bare Ir(111), band of the umbrella of CH3 bonded to N (mixed with the antisymmetric deformation of CH3 bonded to N; 3 modes per cell) at the reacting site before the step NMe2* + H* → HNMe2 (earlier: HNMe2 dissociates at a bond to H), 1.0 nm² cell by r2SCAN+rVV10 (remark: such values missed their lab check in r2SCAN+rVV10) -> minimum harmonic wavenumber among the band's modes 1408 cm-1, ν̃_harm of the band's highest-wavenumber component 1439 cm-1
(10$\bar{1}$0) face of beta-Si$_{3}$N$_{4}$ carrying 4.5 NH$_{2}$ sites and 4.5 NH sites per nm², band of the N-H stretch of NH bonded to two Si (2 modes per cell) at the reacting site after the step N-H* + Hf(NMe2)4 → N-Hf(NMe2)3* + HNMe2, slab model with a cell area of 1.3 nm² by r2SCAN+rVV10 (remark: such values missed their lab check in r2SCAN+rVV10; the product may have lower forms) -> minimum harmonic wavenumber among the band's modes 3534 cm-1, ν̃_harm of the band's highest-wavenumber component 3557 cm-1
Q³ α-cristobalite SiO$_{2}$(101) surface (4.9 SiOH nm⁻²), band of the Si-O stretch of OH bonded to Si (mixed with the motion of the slab's own bonds; the lower in wavenumber of 2 such; 2 modes per cell) at the reacting site after the step O-SiMe3* + SiCl4 → O-SiCl3* + SiMe3Cl (earlier: SiMe3(NMe2) binds at O-H and loses NMe2 as HNMe2), slab model with a cell area of 1.6 nm² by r2SCAN+rVV10 (remark: such values missed their lab check in r2SCAN+rVV10; the product may have lower forms) -> minimum harmonic wavenumber among the band's modes 932 cm-1, ν̃_harm of the band's highest-wavenumber component 951 cm-1
bare molybdenum (110) substrate, band of the symmetric stretch of H bonded to Mo and Si (mixed with the antisymmetric stretch of H bonded to Mo and Si; 2 modes per cell) at the reacting site after the step SiH2Cl2 → SiH2Cl* + Cl*, slab model with a cell area of 1.1 nm² by r2SCAN+rVV10 (remark: such values missed their lab check in r2SCAN+rVV10; the product may have lower forms) -> minimum harmonic wavenumber among the band's modes 1533 cm-1, ν̃_harm of the band's highest-wavenumber component 1547 cm-1
otherwise H-covered Si(110), band of the antisymmetric deformation of CH3 bonded to Si (mixed with the antisymmetric deformation of CH3 bonded to Ga; 2 modes per cell) at the reacting site after the step Ga(CH3)3(g) → Ga(CH3)2* + CH3* (at two bonded surface atoms (bare Si and bare Si)), 1.3 nm² cell by r2SCAN+rVV10 (remark: the product may have lower forms) -> minimum harmonic wavenumber among the band's modes 1430 cm-1, ν̃_harm of the band's highest-wavenumber component 1435 cm-1
bare ruthenium (0001) substrate, band of the antisymmetric C-H stretch of CH3 bonded to C (4 modes per cell) at the reacting site after the step ZnEt* → Zn* + Et* (earlier: ZnEt2 dissociates at its bond to Et), slab model with a cell area of 1.0 nm² by r2SCAN+rVV10 (remark: such values missed their lab check in r2SCAN+rVV10; the product may have lower forms) -> minimum harmonic wavenumber among the band's modes 3062 cm-1, ν̃_harm of the band's highest-wavenumber component 3096 cm-1